{"formula": "Cs2Sn2Cl3Br3", "sg": "P4mm", "xc": "PBE+D3", "cell volume per atom [A^3/atom]": 37.1}
{"formula": "tetragonal BTO", "sg": "P4mm", "case": "+3% biaxial (110) strain at constant perpendicular cell length", "xc": "PBE", "avg. NN distance rNN [angstrom]": 2.103, "minimum distance from Ba to its nearest neighbors [angstrom]": 2.844, "maximum distance from Ba to its first-shell neighbors [angstrom]": 3.112}